Simulation summary

When a platinum atom occupying a gallium lattice site (Pt(Ga)) in ordered Ga0.25Al0.75P (P-43m) (an ordered alloy) is calculated with r²SCAN with HSE06 band edges, the no-phonon line energy for hole trapping by the defect in charge state -1 is 1.38 eV, the relaxation energy E_rel (hole capture, initial charge -1) is 0.21 eV, the mean phonon energy Eph for capture of a hole by the -1 charge state is 35 meV, the S (Huang–Rhys, lower bound) for h⁺ capture at q = -1 is 6.0, the classical nonradiative hole-trapping barrier (defect charge -1 before capture) is 1.61 eV and the luminescence band width at 300 K for capture of a hole by the defect with charge -1 is 0.26 eV. When the recoil ejection of SiHCl2 from the surface of H-passivated Si(110) (initially one H per top-layer Si) with HCl added at a coverage of 3.2 nm⁻² (kick along the outward normal to the group SiHCl2 as a whole, which has 1 Si-Si bond to the surface and whose Si lies 1.43 Å below the highest atom, 1.25 nm² cell at 0 K, one trajectory after a recoil of 5.125 eV) is calculated with r²SCAN molecular dynamics, the Ek of SiHCl2 normal to the surface (t = 18.39 fs) is 4.39 eV, the Ek of SiHCl2 normal to the surface (t = 35.99 fs) is 3.40 eV, the Ek of SiHCl2 normal to the surface (t = 55.79 fs) is 2.45 eV, the Ek of SiHCl2 normal to the surface (t = 82.19 fs) is 1.51 eV and the Ek of SiHCl2 normal to the surface (t = 117.39 fs) is 0.64 eV. We ran DFT-r2SCAN on the Sn-decorated Σ5(001) twist GB in fcc-Rh (1.38 solute atoms per nm²) (remark: this method missed its lab check) and found that its minimum segregation energy over all sites, relative to the most stable bulk Rh site (negative if bound) is -0.54 eV. We ran HSE06 on r²SCAN geometries on a Zn atom (bonded to 4 O; 3.62 Å from the defect) at interstitial H (charge -1; as a hydroxyl; nearest metals Zn at 2.4 Å, In at 2.6 Å, Ga at 2.6 Å, Ga at 2.6 Å and Zn at 2.7 Å) in amorphous In-Ga-Zn-O (In:Ga:Zn = 1:3:6) (remark: such values missed their lab check; a learned potential made the glass; metals trap two of the electrons, and in HSE06 such forms are almost never as stable as charge +1) and found that its C_Q(⁶⁷Zn) is -30.3 MHz. We ran RPBE on rescaled rev-vdW-DF2 geometries on outward hopping of S atoms at the Ti5Si3(0001) surface with Si/Ti termination (2.1 S atoms/nm², from its most stable site 2.15 to 4.3 Å deep to that up to 2.15 Å deep) (remark: not checked against measurements) and found that its overall electronic energy barrier (w/o ZPVE) is 3.59 eV. When Si on B's site next to a vacancy of B in h-BN (P63/mmc) (at the measured lattice, charge -1, spin 1/2, about C1 symmetry, nucleus: B with 3 N at 1.39 to 1.47 Å, 3.89 Å from the atom with the most spin) is calculated with PBEsol on HSE06 geometries, the isotropic component of the boron-11 hyperfine interaction is 14.9 MHz, the axial part b of the boron-11 hyperfine tensor (where A∥ = a + 2b) is 4.12 MHz, the nuclear quadrupole coupling constant of ¹¹B is 3.19 MHz and the local spin population from Voronoi analysis is 0.016 electrons. We ran DFT-r2SCAN on a complex of a phosphorus atom occupying a silicon lattice site and a phosphorus atom occupying a silicon lattice site (P(Si)–P(Si)) in β-trisilicon tetranitride (net spin 0 μB at charge 0 and 1 μB at charge -1) (remark: it has rearranged away from the named sites; one charge is never the lowest (negative U); from an extrapolated curve; such barriers missed their lab check, and real ones can be far lower) and found that its Eb,n (classical, CC diagram, q = 0 before capture) is 0.11 eV, its Marcus activation energy for electron capture by the defect in charge state 0 is 0.11 eV and its hole capture barrier from Marcus theory (initial charge state -1) is 0.80 eV. We ran DFT-HSE06 on silicon on the aluminum site near the interface of a-Al2O3 on a-SiO2 (4.9 Å into the amorphous Al2O3 from interface 2, at a site bonded to 5 O) (remark: one site in one model; this method missed its lab check) and found that its isotropic part of the 29Si hyperfine tensor at the atom with the largest spin, charge state 0 is -1602.2 MHz. We ran DFT-r2SCAN on an O atom (bonded to 3 In and 1 Zn; 3.10 Å from the defect) at an O vacancy (charge 0; the missing O was bonded to 4 In; nearest metals In at 1.8 Å, In at 2.1 Å, In at 2.2 Å, In at 2.8 Å and In at 3.5 Å) in amorphous In-Ga-Zn oxide (In:Ga:Zn = 4:1:1) (remark: not checked against measurements; a learned potential made the glass; includes a lasting rearrangement of the glass; with the core hole its sign may differ) and found that its initial-state ΔBE(O 1s) vs. the O mean in the defect-free film is 0.16 eV and its initial-state oxygen 1s core-electron binding energy minus that of the same atom without the defect is -0.17 eV. We ran HSE06 on r²SCAN geometries on a Zn atom (bonded to 4 O; 3.76 Å from the defect) at an O vacancy (charge +2; the missing O was bonded to 1 Ga and 3 Zn; nearest metals Zn at 2.1 Å, Zn at 2.3 Å, Zn at 2.5 Å, Ga at 3.1 Å and Zn at 3.3 Å) in amorphous gallium-zinc oxide (1:2 Ga:Zn) (remark: such values missed their lab check; a learned potential made the glass; includes a lasting rearrangement of the glass) and found that its C_Q(⁶⁷Zn) is -11.9 MHz. We ran transition-state theory on r²SCAN+rVV10 with PBEsol's prefactor on a single Ag atom adsorbed on the Pt(111) surface at a biaxial tensile strain of 1.5% (remark: not checked against measurements; the slab's magnetism may be an artefact) and found that its single-path hopping rate in the most favorable direction at 25 °C is 8.4e+09 s⁻¹, its single-path hopping rate in the most favorable direction at 100 °C is 2.4e+10 s⁻¹ and its single-path hopping rate in the most favorable direction at 250 °C is 8.1e+10 s⁻¹. When interstitial boron (B(i)) in Nb4N3 (I4/mmm) (most stable site, B next to 6 Nb) is calculated with DFT-r2SCAN, the partial charge on boron from Bader analysis is -1.44 e and the V_Bader(B) is 10.5 Å3. When a Zn atom (bonded to 3 O of the surface) of the adsorbed product of the step O-H* + O-ZnMe* → (O)2Zn* + CH4 (earlier: ZnMe2 binds at O-H and loses Me as CH4) on OH-terminated amorphous SiO2 (4.1 OH nm⁻²) (coverage 0.69 per nm²) is calculated with HSE06 ΔSCF on r²SCAN+rVV10 geometries (remark: not checked against measurements; one small patch, and a learned potential made the glass; the surface is metastable, as it has a lower form; the product may have lower forms), the core-level Zn 2p3/2 binding-energy shift (relative to Zn bonded to 2 C in gaseous ZnMe2) is 0.33 eV. We ran DFT-r2SCAN on polar orthorhombic (Pca21) Hf0.5Zr0.5O2 with N on 1.56% of the anion sites and F on 1.56% of the anion sites (stress-free, one quasi-random Hf16Zr16O62NF cell, uniform polarization reversal with oxygen crossing the cation planes, through Pbcm) (remark: not checked against measurements) and found that its barrier height for polarization switching is 158.6 meV per formula unit, its energy difference between the reversed and initial states at fixed dopant positions is 2.5 meV per formula unit and its ferroelectric polarization Ps along c, half of the total reversal 2P_s is 67.7 μC/cm2. When an O atom (neighbours Ga at 1.83 Å (which has 4 O), Ga at 1.83 Å (3 O), Zn at 1.99 Å (4 O); 3.3 Å from the defect) at an O vacancy (charge +1; the missing O was bonded to 2 Ga and 1 Zn; nearest metals Ga at 1.8 Å, Zn at 1.9 Å, Ga at 2.2 Å, Ga at 2.7 Å and Zn at 3.3 Å) in amorphous gallium-zinc oxide (2:1 Ga:Zn) is calculated with DFT-r2SCAN (remark: a learned potential made the glass; this form is never the stable one in HSE06), the Ns↑ − Ns↓ in the atom's PAW sphere is 0.006 electrons and the atomic p spin population (PAW sphere) is 0.057 electrons. We ran ωB97M-V/SMD//B3LYP-D4 on the aqueous cleavage of the Ge-Ge bond of Ge(OGeH3)2(GeH3)-GeH3 (a cluster model of germanium under its native oxide) by OH⁻ (3 further explicit waters, etchant at 1 mol/L, associative path) (remark: this method missed its lab check) and found that its relative electronic energy of the product complex (separated reactants set to zero) is -65.7 kJ/mol. We ran RPBE on r²SCAN+rVV10 geometries on one Pb atom on free-standing monolayer 1T-PtSe2 with two Se vacancies, one in each face and as close as they can be (remark: the same calculation in r2SCAN+rVV10 missed its lab check; may not be converged) and found that its E_bind at the most favourable binding site, free-atom reference, positive when bound is 3.12 eV, its ETS (through-sheet penetration, free atom = 0) is -1.68 eV, its most favorable site energy, adatom on the perfect sheet as reference is -2.12 eV and its saddle-point energy for permeation through the sheet, relative to an adatom on the pristine sheet is -0.68 eV. When a complex of interstitial hydrogen and the oxygen vacancy (H(i)–V(O)) in ordered Hf0.5Zr0.5O2 (Pc) (on the O site with 2 Hf + 1 Zr neighbours at a mean 2.11 Å, net spin 0 μB at charge +3 and 1 μB at charge +2) is calculated with DFT-HSE06 (remark: one charge is never the lowest (negative U); the pair isn't bound at some charges), the charge-state transition level (3+/2+) referenced to the VBM is 3.73 eV and the charge-state transition level (3+/2+) under the CBM is 1.89 eV. We ran DFT-HSE06 on an O atom (bonded to 3 Hf at 2.03 to 2.29 Å; 2.4 Å from the defect's centre; 3.2 Å into the amorphous HfO2 from the SiO2/HfO2 interface nearest the channel's upper face) at an O vacancy (charge 0; 2.9 Å into the amorphous HfO2 from the SiO2/HfO2 interface nearest the channel's upper face) in a stack of HfO2/SiO2/(110) Si heterostructure (remark: one small model of the interface) and found that its IAO atomic charge of oxygen in the electronic ground state is -0.79 e. We ran DFT-r2SCAN on the recoil ejection of HfF4 from the surface of fluorinated monoclinic HfO2(001), with 7.6 bridging F per nm², then modified (O replaced by 2 F: 0.9 per nm²) (kick along the outward normal to the group HfF4 as a whole with ligands that it shared with its neighbours, which has 3 Hf-O and 3 F-Hf bonds to the surface and whose Hf lies 1.70 Å below the highest atom, 1.06 nm² cell at 0 K) and found that its mean Bader charge ⟨q_O⟩ of its bonding partners before the recoil is -1.32 e. When an added F atom (bonded to 1 Ge at 1.73 Å; 0.7 Å into the amorphous GeO2 from the interface) at a Ge dangling bond (backed by two Ge and one O) with added F (charge 0; 0.1 Å into the Ge from the interface) in a stack of GeO2 on (001)-oriented Ge is calculated with HSE06 ΔSCF (remark: atoms' shifts narrowly missed their lab check; one small model of the interface), the Ge-VBM-referenced F 1s binding energy Eb with single-line calibration to experiment is 683.91 eV. We ran LAK on r²SCAN geometries on an O atom (bonded to 2 In and 2 Ga; 2.97 Å from the defect) (the lower in coupling of 2 such) at interstitial H (charge -1; as a hydroxyl; nearest metals Zn at 2.7 Å, Ga at 2.7 Å, Ga at 2.9 Å, In at 2.9 Å and Ga at 3.2 Å) in amorphous In-Ga-Zn oxide (In:Ga:Zn = 1:3:2) (remark: such values missed their lab check; a learned potential made the glass; metals trap two of the electrons, and in HSE06 such forms are almost never as stable as charge +1) and found that its ¹⁷O quadrupolar coupling constant C_Q is -1.16 MHz. When nickel trialuminide (NiAl3) (Pnma) (cementite-type structure, axes c < a < b, in tension along [100], other stresses relaxed) is calculated with DFT-r2SCAN, the lateral strain in the [010] direction at 1% elongation is -0.3 %, the lateral strain in the [010] direction at 2.5% elongation is -0.6 %, the lateral strain in the [010] direction at 5% elongation is -1.1 %, the lateral strain in the [010] direction at 7.5% elongation is -1.5 %, the lateral strain in the [010] direction at 10% elongation is -1.9 % and the lateral strain in the [010] direction at 12.5% elongation is -2.3 %. When C on the Si site at the tetragonal MoSi2(110)/O-terminated α-quartz SiO2(0001) coincidence interface (substituting for Si 1.3 Å from the interface plane, one solute atom per 1.59 nm², matched at 9:7 surface cells, rotated by 19°, SiO2 strained by 4.4% and 4%) is calculated with DFT-r2SCAN (remark: not checked against measurements; an idealized interface, with no sites tried inside the SiO2; the partner has distorted), the impurity segregation energy with respect to a substitutional lattice site in bulk MoSi2 (negative if bound) is -2.23 eV.